The reaction butanal → butanal* (bound by its C and its O) on hydroxylated monoclinic ZrO2(-111), with 4.5 bridging OH per nm² (1.33 nm² cell) was studied in rev-vdW-DF2//r2SCAN+rVV10 (remark: r2SCAN+rVV10 missed its lab check on barriers; includes a rearrangement of the surface), where its barrier height measured from the adsorbed state equals 0.09 eV.
The reaction O-H* + Mo(MeCp)(CO)2(NO) → O-Mo(CO)2(NO)* + MeCpH (Mo(MeCp)(CO)2(NO) = dicarbonyl(methylcyclopentadienyl)(nitrosyl)molybdenum) on OH-terminated amorphous Al2O3 (7.2 OH nm⁻²) (1.11 nm² cell) was studied in ωB97M-V//r2SCAN+rVV10 (remark: r2SCAN+rVV10 missed its lab check on barriers; a higher saddle may lie on the way; crowded by its periodic images; one patch of a glass that a learned potential made; the slab has a lower form), where its barrier height measured from the adsorbed state equals 1.88 eV and its transition-state level, with the zero of energy at the separated reactants equals 0.62 eV.
Within PBE0-D3(BJ) on r2SCAN+rVV10 geometries, the reaction P=O + H2O → P(OH)-OH of one molecule with one P=O bond in BPSG dielectric containing three boron and two phosphorus atoms per 14 silicon atoms (represented by Si28B6P4O75) (mean over 3 typical bonds) (remark: barely checked against measurements; the glass is a bond-switching model; probably about 0.2 eV too low, to judge by coupled cluster on molecules; at some sites it includes the molecule's move from another atom, where it may react more easily) is found to have a barrier to reaction from the molecule's energetically most favourable state beside the bond of 1.62 eV.
Within HSE06-D3(BJ)//r2SCAN+rVV10 with a ωB97M-V cluster correction, the etch step (*Ge)(*Si)SiF2 + HF(g) → (*Ge)SiF3 + *SiH (HF breaking the Si-Si back bond; once the site has reacted with 1 F2; Ge in place of one of the site's Si neighbours) on Si(100)-2×1 with the dangling bond of every dimer atom saturated by one F (1.18 nm² cell) (remark: r2SCAN+rVV10 missed its lab check on barriers) is found to have a barrier height ΔE‡ above the adsorbed pre-reaction complex of 1.62 eV, a transition-state energy minus the sum of the isolated reactant energies of 1.32 eV, an energy barrier for the reverse reaction of 2.62 eV and a ΔE‡_overall (maximum of Ej − Ei with state j after state i) of 1.62 eV.
The reaction F* + aniline → NHPh* + HF on amorphous Si3N4 with 4.3 × 10¹⁴ F/cm² and 4.3 × 10¹⁴ NH/cm² (1.16 nm² cell) was studied in rev-vdW-DF2//r2SCAN+rVV10 (remark: r2SCAN+rVV10 missed its lab check on barriers; its edge-sharing tetrahedra may be unusually reactive; one patch of a glass that a learned potential made; the slab has a lower form), where its barrier height measured from the adsorbed state equals 1.48 eV and its transition-state level, with the zero of energy at the separated reactants equals 0.64 eV.
The etch step (*NH)(*O)2SiF + HF(g) + HF(g) → (*NH)(*O)SiF2 + *OH + HF(g) (HF breaking the Si-O back bond, with a second HF as the proton's relay; NH in place of one of the site's O neighbours) on α-cristobalite SiO2 cut along the (101) plane and hydroxylated to 4.9 Q³ Si–OH groups per nm² (1.63 nm² cell) was studied in HSE06-D3(BJ)//r2SCAN+rVV10 (remark: r2SCAN+rVV10 missed its lab check on barriers; a higher saddle may lie on the way), where its barrier height ΔE‡ above the adsorbed pre-reaction complex equals 1.58 eV, its transition-state energy minus the sum of the isolated reactant energies equals 0.39 eV and its reverse barrier from the adsorbed products equals 0.63 eV.
Within RPBE//r2SCAN+rVV10, the etch step HF(g) → F (on 1 Ir) + H (on 1 Ir) (HF breaking its H-F bond) on bare Ir(111) (1.02 nm² cell) (remark: not checked against measurements) is found to have a barrier height measured from the adsorbed state of 0.70 eV, a relative energy of the transition state, with the separated reactants as zero of 0.81 eV, an energy barrier for the back reaction of 0.54 eV and a maximum energy climb along the reaction path, from any state to a later one of 0.81 eV.
The reaction Cl* + H* → HCl(g) (recombinative desorption) at the two atoms of one dimer (Si-Cl and Ge-H) on otherwise clean Si0.75Ge0.25(001)-(2×1) strained to the Si lattice constant (−1.0%) (2.36 nm² cell) was studied in HSE06-D3(BJ)//r2SCAN+rVV10 (remark: r2SCAN+rVV10 missed its lab check on barriers; no saddle was found; one random arrangement of the alloy), where its E_act equals 2.38 eV and its overall energy barrier including desorption (largest rise from any state to a later one) equals 2.38 eV.
Within RPBE//r2SCAN+rVV10, the reaction Si (adatom) + Ge (top layer) → Si (top layer) + Ge (adatom) (an adatom's exchange into the top layer) on clean Si(001)-2×1, with its top layer of Ge (2.36 nm² cell) (remark: not checked against measurements) is found to have an E_act of 0.82 eV and an activation energy for the back reaction of 0.99 eV.
Within rev-vdW-DF2//r2SCAN+rVV10, the reaction RuO4 → RuO4* (between the inhibitors) at a full inhibitor layer of butylphosphonic acid (bound by BuPO3H2 → PC4H10O3* + ½ H2; 5.7 per nm²), less one molecule per cell, on bare Ru(0001) (1.57 nm² cell) (remark: not checked against measurements; other bonds change too; the adsorbed precursor is ionized, so this holds only at about one per cell; the reference layer relaxed to a lower form; the top may be a constrained point on the way into the layer) is found to have a barrier height measured from the adsorbed state of 0.22 eV.
The reaction MoCl5 → MoCl4* + Cl* on amorphous MoO3 with 4.1 OH per nm² (a model of molybdenum's native oxide) (1.46 nm² cell) was studied in rev-vdW-DF2//r2SCAN+rVV10 (remark: r2SCAN+rVV10 missed its lab check on barriers; from a constrained structure, not a true saddle; one patch of a glass that a learned potential made), where its barrier height measured from the adsorbed state equals 0.26 eV and its transition-state level, with the zero of energy at the separated reactants equals -0.75 eV.
Within RPBE//r2SCAN+rVV10, the ligand transfer F* + AlCl(CH3)2 → Cl* + AlF(CH3)2, which hands Cl to a top Hf atom (originally bonded to 6 F) on glassy HfF4 (1.39 nm² cell) (remark: r2SCAN+rVV10 missed its lab check on barriers; a barrierless path may exist; a ligand has nearly transferred in the adsorbed state; a lower path may exist; much of the barrier may be the way back from a partly reacted state; one site of one small amorphous model) is found to have a barrier height measured from the adsorbed state of 0.89 eV and an overall barrier including desorption (largest rise from any state to a later one) of 0.89 eV.
The ligand transfer O* + Hacnac → O-H* + acnac* (acnac = 4-iminopent-2-en-2-olate), which hands acnac to a top Zn atom (originally bonded to 3 O) on pristine wurtzite ZnO(10-10) (1.34 nm² cell) was studied in HSE06-D3(BJ)//r2SCAN+rVV10 (remark: not checked against measurements), where its barrier height measured from the adsorbed state equals 0.19 eV, its relative energy of the transition state, with the separated reactants as zero equals -1.56 eV and its energy barrier for the back reaction equals 0.09 eV.
Within rev-vdW-DF2//r2SCAN+rVV10, the etch step (*F)2(*O)2(*OH)GaF → the surface without it + GaF3(g) (GaF3 leaving; once the site has reacted with 3 HF) on amorphous InGaZnO4 with an unpassivated surface (1.16 nm² cell) (remark: not checked against measurements; one patch of a glass that a learned potential made; other bonds change too; the products lie above the transition state; the saddle covers only part of the step; the saddle may be that of another motion) is found to have an E_act of 1.10 eV and an overall barrier including desorption (largest rise from any state to a later one) of 3.09 eV.
Within r2SCAN+rVV10, the reaction N-H* + Hf(NMe2)4 → N-Hf(NMe2)3* + HNMe2 (Hf(NMe2)4 = tetrakis(dimethylamido)hafnium) on AlN(0001) slab in which three of every four top aluminum atoms carry NH2 and the fourth carries NH3 (1.00 nm² cell) (remark: this method missed its lab check on barriers; crowded by its periodic images; the polar slab has an unscreened field) is found to have a barrier height measured from the adsorbed state of 0.66 eV and a transition-state level, with the zero of energy at the separated reactants of -0.13 eV.
The reaction AsH3(g) → AsH2* + H* (dissociative adsorption; AsH2 goes to the Ga atom and H to the As atom) at the two atoms of one dimer (bare Ga and bare As) on clean GaAs(001)-c(4×4)α (the dimer is the middle one of its block, 1.28 nm² cell) was studied in rev-vdW-DF2//r2SCAN+rVV10 (remark: r2SCAN+rVV10 missed its lab check on barriers), where its ΔE‡ (from the adsorbed state) equals 1.15 eV, its ΔE‡ measured from the infinitely separated reactants equals 0.66 eV and its activation energy for the back reaction equals 1.15 eV.
The reaction O-[C4H12NSi]* + Hf(OtBu)4 → O-Hf(OtBu)3* + [C4H12NSi]OtBu (Hf(OtBu)4 = tetrakis(tert-butoxo)hafnium) at a full inhibitor layer of bis(dimethylamino)dimethylsilane (bound by SiMe2(NMe2)2 + H* → SiC4H12N* + C2H7N; 1.7 per nm²), less one molecule per cell, on OH-terminated amorphous HfO2 (6.7 OH nm⁻²) (1.19 nm² cell) was studied in HSE06-D3(BJ)//r2SCAN+rVV10 (remark: not checked against measurements; crowded by its periodic images; from a constrained structure, not a true saddle; one patch of a glass that a learned potential made), where its barrier height measured from the adsorbed state equals 1.58 eV.
Within r2SCAN+rVV10, the reaction O-H* + Ru(dmbd)(CO)3 → O-Ru(CO)3(dmbd·H)* (Ru(dmbd)(CO)3 = tricarbonyl(2,3-dimethylbutadiene)ruthenium) on OH-terminated amorphous Ta2O5 (4.7 OH nm⁻²) (1.27 nm² cell) (remark: this method missed its lab check on barriers; a lower path may exist; one patch of a glass that a learned potential made; the slab has a lower form) is found to have a barrier height measured from the adsorbed state of 0.92 eV and a transition-state level, with the zero of energy at the separated reactants of -0.25 eV.
The reaction BuSH → SH* + C4H9* (BuSH = butanethiol) on TiN (100), bare (1.16 nm² cell) was studied in r2SCAN+rVV10 (remark: this method missed its lab check on barriers), where its barrier height measured from the adsorbed state equals 0.97 eV and its transition-state level, with the zero of energy at the separated reactants equals -0.10 eV.
Within HSE06-D3(BJ)//r2SCAN+rVV10, the reaction O-H* + HfCl4 → O-HfCl3* + HCl (first ligand exchange) on hydroxylated bixbyite In2O3(111), with 3.4 bridging OH per nm² (1.78 nm² cell) (remark: r2SCAN+rVV10 missed its lab check on barriers; the saddle may be that of another motion) is found to have a ΔE‡ (from the adsorbed state) of 1.46 eV and a ΔE‡ measured from the infinitely separated reactants of -1.48 eV.
Within rev-vdW-DF2//r2SCAN+rVV10, the reaction SiMe3(NMe2) → SiMe3* + NMe2* (dissociative adsorption) on unpassivated Au(111) surface (1.16 nm² cell) (remark: r2SCAN+rVV10 missed its lab check on barriers) is found to have a ΔE‡ (from the adsorbed state) of 1.88 eV, a ΔE‡ measured from the infinitely separated reactants of 1.13 eV and an overall barrier height, largest energy difference between any state and a later, higher one of 1.88 eV.
Within RPBE//r2SCAN+rVV10, the etch step *GaCl2 + HF(g) → *GaCl2-F + H (on 1 N) (HF splitting its H-F bond) on GaN(0001), with three Cl for every four top Ga atoms (1.05 nm² cell) (remark: not checked against measurements; a barrierless path may exist; a higher saddle may lie on the way; the polar slab has an unscreened field; the saddle covers only a later part of the step) is found to have a barrier height measured from the adsorbed state of 1.57 eV, a relative energy of the transition state, with the separated reactants as zero of 1.82 eV and a maximum energy climb along the reaction path, from any state to a later one of 1.82 eV.
Within rev-vdW-DF2//r2SCAN+rVV10, the reaction C2H2(g) → C2H2* (addition to dangling bonds; one C atom bonds to the bare site) at a bare C atom at a step's edge on H-precovered 4H-SiC(0001) surface with bilayer steps, bare only where the reaction needs open sites (a neighbouring C bears H, 2.62 nm² cell) (remark: r2SCAN+rVV10 missed its lab check on barriers) is found to have a ΔE‡ (from the adsorbed state) of 0.27 eV, a ΔE‡ measured from the infinitely separated reactants of 0.07 eV, an activation energy for the back reaction of 0.94 eV and an overall barrier height, largest energy difference between any state and a later, higher one of 0.27 eV.
The reaction Si-N + NH3 → Si-NH2 + H-N of one molecule with one Si-N bond in silicon-rich a-SiN:H ([H] = 13 at.%, cell composition Si52N56H16) (mean over 3 typical bonds) was studied in PBE0-D3(BJ) on r2SCAN+rVV10 geometries (remark: barely checked against measurements; the glass is a bond-switching model; probably about 0.2 eV too low, to judge by coupled cluster on molecules; many such bonds gave no path; at some sites the attacked bond doesn't fully break; at some sites a higher saddle may lie on the way; at some sites it includes the molecule's move from another atom, where it may react more easily), where its barrier to reaction from the molecule's energetically most favourable state beside the bond equals 2.65 eV.